First-principles data

Calculations on BiInSe2 (R3m) with DFT (PBEsol) yield an arithmetic mean of the Voigt and Reuss shear moduli of 15.37 GPa, a Young's modulus (Voigt–Reuss–Hill average) of 40.32 GPa, a C11 of 55.11 GPa, a C12 of 25.80 GPa, a C13 of 25.20 GPa and a C33 of 58.44 GPa.
Calculations on Pb4SSeTe2 (R3m) with MACE-MPA-0 (machine-learned potential) yield an arithmetic mean of the Voigt and Reuss shear moduli of 21.17 GPa, a Young's modulus (Voigt–Reuss–Hill average) of 54.25 GPa, a C11 of 68.16 GPa, a C12 of 24.37 GPa, a C13 of 32.04 GPa and a C33 of 58.93 GPa.
With SevenNet-0 (machine-learned potential), we obtain for InLuPd4 (F-43m) an arithmetic mean of the Voigt and Reuss shear moduli of 27.40 GPa, a Young's modulus (Voigt–Reuss–Hill average) of 77.27 GPa, a C11 of 165.8 GPa, a C12 of 132.2 GPa, a C44 of 38.06 GPa and a VRH Poisson's ratio of 0.410.
Calculations on CuAu-ordered GaAs0.5Sb0.5 with DFT (PBEsol) yield an arithmetic mean of the Voigt and Reuss shear moduli of 34.76 GPa, a Young's modulus (Voigt–Reuss–Hill average) of 87.11 GPa, a C11 of 109.4 GPa, a C12 of 24.25 GPa, a C13 of 42.18 GPa and a C33 of 93.15 GPa.
Calculations on Ag3AuBa4Sb4 (C2) with PET-MAD-S 1.6 (machine-learned potential) yield an arithmetic mean of the Voigt and Reuss shear moduli of 25.78 GPa, a Young's modulus (Voigt–Reuss–Hill average) of 64.70 GPa, a highest zone-center phonon frequency of the computed cell of 156.5 cm^-1, a ΔH_mix relative to BaAgSb (I41md) and BaAuSb (I41md) of 1.746 meV per atom, a VRH Poisson's ratio of 0.255 and a polycrystalline longitudinal sound velocity of 3.404 km s⁻¹.
With DFT (PBEsol), we obtain for Ir2O8RuV (Immm) (remark: doubtful) an arithmetic mean of the Voigt and Reuss shear moduli of 94.64 GPa, a Young's modulus (Voigt–Reuss–Hill average) of 255.6 GPa, a highest zone-center phonon frequency of the computed cell of 730.4 cm^-1, a VRH Poisson's ratio of 0.350, a polycrystalline longitudinal sound velocity of 6.775 km s⁻¹ and a transverse wave speed cT in a polycrystalline solid of 3.250 km s⁻¹.
With PET-OMat-S (machine-learned potential), we obtain for CoNiSc2Zn2Zr2 (I4mm) an arithmetic mean of the Voigt and Reuss shear moduli of 38.46 GPa, a Young's modulus (Voigt–Reuss–Hill average) of 102.0 GPa, a highest zone-center phonon frequency of the computed cell of 241.9 cm^-1, a ΔH_mix relative to ScZrCoZn (P4mm) and ScZrNiZn (P4mm) of -3.148 meV per atom, a VRH Poisson's ratio of 0.326 and a polycrystalline longitudinal sound velocity of 4.884 km s⁻¹.
Calculations on AgBr4Cu2 (I-4) with PET-OMat-S (machine-learned potential) yield an arithmetic mean of the Voigt and Reuss shear moduli of 5.76 GPa, a Young's modulus (Voigt–Reuss–Hill average) of 15.22 GPa, a C11 of 17.86 GPa, a C12 of 12.03 GPa, a C13 of 12.22 GPa and a C33 of 18.16 GPa.
Calculations on AsNbPTa (Pmm2) with SevenNet-l3i5 (machine-learned potential) yield an arithmetic mean of the Voigt and Reuss shear moduli of 84.56 GPa, a Young's modulus (Voigt–Reuss–Hill average) of 220.3 GPa, a VRH Poisson's ratio of 0.302, a polycrystalline longitudinal sound velocity of 5.671 km s⁻¹, a transverse wave speed cT in a polycrystalline solid of 3.018 km s⁻¹ and a ΘD (elastic) of 390.6 K.
Calculations on AsIn7N2P4 (R3m) with PET-OMat-S (machine-learned potential) yield an arithmetic mean of the Voigt and Reuss shear moduli of 29.57 GPa, a Young's modulus (Voigt–Reuss–Hill average) of 76.83 GPa, a C11 of 104.8 GPa, a C12 of 41.56 GPa, a C13 of 37.90 GPa and a C33 of 131.1 GPa.
With PET-MAD-S 1.6 (machine-learned potential), we obtain for HfN2TaTi2 (Pm) an arithmetic mean of the Voigt and Reuss shear moduli of 119.9 GPa, a Young's modulus (Voigt–Reuss–Hill average) of 300.0 GPa, a VRH Poisson's ratio of 0.251, a polycrystalline longitudinal sound velocity of 5.969 km s⁻¹, a transverse wave speed cT in a polycrystalline solid of 3.443 km s⁻¹ and a ΘD (elastic) of 481.3 K.
Calculations on Al5CuRu4 (P-6m2) with MACE-MPA-0 (machine-learned potential) yield an arithmetic mean of the Voigt and Reuss shear moduli of 73.86 GPa, a Young's modulus (Voigt–Reuss–Hill average) of 191.4 GPa, a C11 of 237.7 GPa, a C12 of 84.12 GPa, a C13 of 130.0 GPa and a C33 of 255.4 GPa.
With PET-OMAD-S (machine-learned potential), we obtain for CdZn4Te5 (R3m) an arithmetic mean of the Voigt and Reuss shear moduli of 20.64 GPa, a Young's modulus (Voigt–Reuss–Hill average) of 53.92 GPa, a C11 of 77.23 GPa, a C12 of 31.61 GPa, a C13 of 28.28 GPa and a C33 of 86.66 GPa.
With SevenNet-l3i5 (machine-learned potential), we obtain for BTb2 (R-3m) (remark: doubtful: it relaxed to a cell whose proportions differ from the given one's by over 8%) an arithmetic mean of the Voigt and Reuss shear moduli of 10.60 GPa, a Young's modulus (Voigt–Reuss–Hill average) of 28.70 GPa, a C11 of 42.93 GPa, a C12 of 26.59 GPa, a C13 of 25.68 GPa and a C33 of 54.75 GPa.
With MACE-MPA-0 (machine-learned potential), we obtain for AlNb4W3 (Pmmm) an arithmetic mean of the Voigt and Reuss shear moduli of 69.29 GPa, a Young's modulus (Voigt–Reuss–Hill average) of 188.5 GPa, a VRH Poisson's ratio of 0.360, a polycrystalline longitudinal sound velocity of 5.224 km s⁻¹, a transverse wave speed cT in a polycrystalline solid of 2.441 km s⁻¹ and a ΘD (elastic) of 318.5 K.
With MACE-MPA-0 (machine-learned potential), we obtain for Y2HfC3 (I4/mmm) an arithmetic mean of the Voigt and Reuss shear moduli of 73.88 GPa, a Young's modulus (Voigt–Reuss–Hill average) of 187.7 GPa, a C11 of 243.5 GPa, a C12 of 73.85 GPa, a C13 of 90.33 GPa and a C33 of 231.1 GPa.
With DFT-LDA, we obtain for Hg3SSeTe (Cm) an arithmetic mean of the Voigt and Reuss shear moduli of 14.93 GPa, a Young's modulus (Voigt–Reuss–Hill average) of 41.09 GPa, a VRH Poisson's ratio of 0.376, a polycrystalline longitudinal sound velocity of 3.048 km s⁻¹, a transverse wave speed cT in a polycrystalline solid of 1.358 km s⁻¹ and a ΘD (elastic) of 148.9 K.
With DFT (PBEsol), we obtain for BiInSb2Te6 (Imm2) an arithmetic mean of the Voigt and Reuss shear moduli of 12.07 GPa, a Young's modulus (Voigt–Reuss–Hill average) of 33.47 GPa, a VRH Poisson's ratio of 0.387, a polycrystalline longitudinal sound velocity of 3.031 km s⁻¹, a transverse wave speed cT in a polycrystalline solid of 1.304 km s⁻¹ and a ΘD (elastic) of 139.4 K.
With SevenNet-0 (machine-learned potential), we obtain for ordered Mg0.2Zn0.8O (R-3m) an arithmetic mean of the Voigt and Reuss shear moduli of 52.02 GPa, a Young's modulus (Voigt–Reuss–Hill average) of 141.7 GPa, a C11 of 259.3 GPa, a C12 of 133.7 GPa, a C13 of 119.8 GPa and a C33 of 273.4 GPa.
Calculations on HfRuFe4 (F-43m) with MACE-MPA-0 (machine-learned potential) yield an arithmetic mean of the Voigt and Reuss shear moduli of 77.22 GPa, a Young's modulus (Voigt–Reuss–Hill average) of 200.6 GPa, a C11 of 261.6 GPa, a C12 of 118.3 GPa, a C44 of 81.16 GPa and a VRH Poisson's ratio of 0.299.
Calculations on Ag2CaSSiTe3 (Cm) with MACE-MPA-0 (machine-learned potential) yield an arithmetic mean of the Voigt and Reuss shear moduli of 7.62 GPa, a Young's modulus (Voigt–Reuss–Hill average) of 21.09 GPa, a VRH Poisson's ratio of 0.383, a polycrystalline longitudinal sound velocity of 2.906 km s⁻¹, a transverse wave speed cT in a polycrystalline solid of 1.264 km s⁻¹ and a ΘD (elastic) of 136.2 K.
Calculations on NaHSe (P21/m) with PET-OMat-S (machine-learned potential) yield an arithmetic mean of the Voigt and Reuss shear moduli of 6.88 GPa, a Young's modulus (Voigt–Reuss–Hill average) of 18.18 GPa, a VRH Poisson's ratio of 0.322, a polycrystalline longitudinal sound velocity of 3.027 km s⁻¹, a transverse wave speed cT in a polycrystalline solid of 1.552 km s⁻¹ and a ΘD (elastic) of 190.8 K.
With PET-MAD-S 1.6 (machine-learned potential), we obtain for NbSi5C6 (P3m1) an arithmetic mean of the Voigt and Reuss shear moduli of 140.6 GPa, a Young's modulus (Voigt–Reuss–Hill average) of 343.8 GPa, a C11 of 432.2 GPa, a C12 of 104.4 GPa, a C13 of 77.77 GPa and a C33 of 478.0 GPa.
With SevenNet-l3i5 (machine-learned potential), we obtain for ordered MnAs2.5P1.5 (P1) an arithmetic mean of the Voigt and Reuss shear moduli of 36.15 GPa, a Young's modulus (Voigt–Reuss–Hill average) of 97.15 GPa, a highest zone-center phonon frequency of the computed cell of 393.7 cm^-1, a VRH Poisson's ratio of 0.344, a polycrystalline longitudinal sound velocity of 5.232 km s⁻¹ and a transverse wave speed cT in a polycrystalline solid of 2.554 km s⁻¹.